{"formula": "gas-phase reaction TiCl4(NMe3) → TiCl4 + NMe3", "xc": "a collision-limit estimate on ωB97M(2)//PBE0-D3(BJ)", "remark": "not checked against measurements", "upper bound on log10(k∞/s⁻¹) at 200 °C": 10.7, "upper bound on log10(k∞/s⁻¹) at 300 °C": 12.1, "upper bound on log10(k∞/s⁻¹) at 400 °C": 13.1}
{"formula": "the gas-phase reaction BiH2(SH) → BiH2 + SH", "xc": "a collision-limit estimate on PBE0-D3(BJ)", "remark": "not checked against measurements", "upper bound on log10(k∞/s⁻¹) at 200 °C": -8.3, "upper bound on log10(k∞/s⁻¹) at 300 °C": -3.9, "upper bound on log10(k∞/s⁻¹) at 400 °C": -0.9}
{"formula": "the gas-phase reaction [MgMe2]2 → 2 MgMe2", "xc": "a collision-limit estimate on CCSD(T)//PBE0-D3(BJ)", "remark": "not checked against measurements", "upper bound on log10(k∞/s⁻¹) at 200 °C": 4.6, "upper bound on log10(k∞/s⁻¹) at 300 °C": 6.7, "upper bound on log10(k∞/s⁻¹) at 400 °C": 8.1}
{"formula": "gas-phase reaction Hf(NMe2)3(hfac) → Hf(NMe2)3 + hfac", "case": "hfac: hexafluoroacetylacetonato", "xc": "a collision-limit estimate on ωB97M(2)//PBE0-D3(BJ)", "remark": "not checked against measurements", "upper bound on log10(k∞/s⁻¹) at 200 °C": -40.2, "upper bound on log10(k∞/s⁻¹) at 300 °C": -29.4, "upper bound on log10(k∞/s⁻¹) at 400 °C": -21.9}
{"formula": "gas-phase reaction WO2(NH2)2 → WO2(NH2) + NH2", "xc": "a collision-limit estimate on ωB97M-V//PBE0-D3(BJ)", "remark": "not checked against measurements", "upper bound on log10(k∞/s⁻¹) at 200 °C": -26.7, "upper bound on log10(k∞/s⁻¹) at 300 °C": -18.8, "upper bound on log10(k∞/s⁻¹) at 400 °C": -13.3}
{"formula": "the gas-phase reaction VOBr3 → VOBr2 + Br", "xc": "a collision-limit estimate on r2SCAN-D4//PBE0-D3(BJ)", "remark": "not checked against measurements", "upper bound on log10(k∞/s⁻¹) at 200 °C": -15.1, "upper bound on log10(k∞/s⁻¹) at 300 °C": -9.4, "upper bound on log10(k∞/s⁻¹) at 400 °C": -5.5}
{"formula": "gas-phase reaction Sr(allyl)2 → Sr(allyl) + allyl", "xc": "a collision-limit estimate on r2SCAN-D4//PBE0-D3(BJ)", "remark": "not checked against measurements", "upper bound on log10(k∞/s⁻¹) at 200 °C": -5.6, "upper bound on log10(k∞/s⁻¹) at 300 °C": -1.3, "upper bound on log10(k∞/s⁻¹) at 400 °C": 1.7}
{"formula": "the gas-phase reaction SiMe3(Me-amd) → SiMe2(Me-amd) + Me", "case": "Me-amd: N,N'-dimethylacetamidinato", "xc": "a collision-limit estimate on CCSD(T)//PBE0-D3(BJ)", "remark": "not checked against measurements", "upper bound on log10(k∞/s⁻¹) at 200 °C": -20.2, "upper bound on log10(k∞/s⁻¹) at 300 °C": -13.4, "upper bound on log10(k∞/s⁻¹) at 400 °C": -8.6}
{"formula": "gas-phase reaction CoCp(CO)(NCMe) → CoCp(CO) + MeCN", "case": "NCMe: acetonitrile", "xc": "a collision-limit estimate on ωB97M-V//PBE0-D3(BJ)", "remark": "not checked against measurements; unsure, as CCSD(T) disagrees; a ground state's spin is unsure; at the collision or kT/h limit", "upper bound on log10(k∞/s⁻¹) at 200 °C": 13.0, "upper bound on log10(k∞/s⁻¹) at 300 °C": 13.1, "upper bound on log10(k∞/s⁻¹) at 400 °C": 13.1}
{"formula": "the gas-phase reaction SeMe(NHMe) → SeMe + NHMe", "xc": "a collision-limit estimate on ωB97M(2)//PBE0-D3(BJ)", "remark": "not checked against measurements", "upper bound on log10(k∞/s⁻¹) at 200 °C": -6.7, "upper bound on log10(k∞/s⁻¹) at 300 °C": -2.3, "upper bound on log10(k∞/s⁻¹) at 400 °C": 0.7}
{"formula": "gas-phase reaction HfCl(OMe)3 → Hf(OMe)3 + Cl", "xc": "a collision-limit estimate on ωB97M-V//PBE0-D3(BJ)", "remark": "not checked against measurements", "upper bound on log10(k∞/s⁻¹) at 200 °C": -38.8, "upper bound on log10(k∞/s⁻¹) at 300 °C": -28.7, "upper bound on log10(k∞/s⁻¹) at 400 °C": -21.6}
{"formula": "gas-phase reaction MoO2Cl2 → MoO2Cl + Cl", "xc": "a collision-limit estimate on r2SCAN-D4//PBE0-D3(BJ)", "remark": "not checked against measurements", "upper bound on log10(k∞/s⁻¹) at 200 °C": -29.7, "upper bound on log10(k∞/s⁻¹) at 300 °C": -21.5, "upper bound on log10(k∞/s⁻¹) at 400 °C": -15.7}
{"formula": "the gas-phase reaction [ZnMe(SH)]2 → 2 ZnMe(SH)", "xc": "a collision-limit estimate on ωB97M-V//PBE0-D3(BJ)", "remark": "not checked against measurements", "upper bound on log10(k∞/s⁻¹) at 200 °C": 10.2, "upper bound on log10(k∞/s⁻¹) at 300 °C": 11.6, "upper bound on log10(k∞/s⁻¹) at 400 °C": 12.6}
{"formula": "gas-phase reaction Zr(OH)2 → Zr(OH) + OH", "xc": "a collision-limit estimate on PBE0-D3(BJ)", "remark": "not checked against measurements; a ground state's spin is unsure", "upper bound on log10(k∞/s⁻¹) at 200 °C": -41.3, "upper bound on log10(k∞/s⁻¹) at 300 °C": -31.1, "upper bound on log10(k∞/s⁻¹) at 400 °C": -23.9}
{"formula": "gas-phase reaction AlF2Cl → AlF2 + Cl", "xc": "a collision-limit estimate on r2SCAN-D4//PBE0-D3(BJ)", "remark": "not checked against measurements", "upper bound on log10(k∞/s⁻¹) at 200 °C": -35.9, "upper bound on log10(k∞/s⁻¹) at 300 °C": -26.8, "upper bound on log10(k∞/s⁻¹) at 400 °C": -20.3}
{"formula": "gas-phase reaction Ga(NH2)(NMe2)2 → Ga(NMe2)2 + NH2", "xc": "a collision-limit estimate on CCSD(T)//PBE0-D3(BJ)", "remark": "not checked against measurements", "upper bound on log10(k∞/s⁻¹) at 200 °C": -22.7, "upper bound on log10(k∞/s⁻¹) at 300 °C": -15.6, "upper bound on log10(k∞/s⁻¹) at 400 °C": -10.6}